Calculated properties

When rhombohedral Ta2CoAl3 (R-3m, rhombohedral) (P = 5 GPa) is calculated with PBEsol, the phonon resistivity ρph perpendicular to c at T = 300 K is 35.74 micro-ohm cm, the ρph(300 K) along c is 29.09 micro-ohm cm, the e-ph coupling constant is 0.360 and the 300 K electron mean free path is 4.129 nm.
We ran WC on tetragonal MnCo5Pt2 (I4/mmm, tetragonal) and found that its mean density of states in a window of roughly ±0.2 eV centred on EF is 1.231 states/eV per atom, its spin polarization P close to the Fermi level is -41.53 % and its maximum local spin moment is 3.061 μB.
We ran PET-OMat-S (machine-learned potential) on Pt3RhCu2Al6 (I4mm) (-2% biaxial strain in the (001) plane) and found that its V/N is 14 Å³ per atom.
When tetragonal SrMg2Sn2 (I4/mmm, tetragonal) is calculated with PBEsol, the resistivity–mean free path product in the basal plane is 27.88 10⁻¹⁶ Ω m², the ρλ along the c-axis is 25.64 10⁻¹⁶ Ω m², the VRH Poisson's ratio is 0.332, the vL (polycrystal) is 3.722 km s⁻¹, the isotropic aggregate VS is 1.865 km s⁻¹ and the ΘD (elastic) is 206.2 K.